First-principles data

* Zn5Ni6La3 (#71): r2SCAN+rVV10 work of adhesion to Ru(0001) by r2SCAN+rVV10 3.04 J/m², energy of the interface with Ru(0001) by r2SCAN+rVV10 1.42 J/m², wetting ratio with Ru(0001) by r2SCAN+rVV10 0.471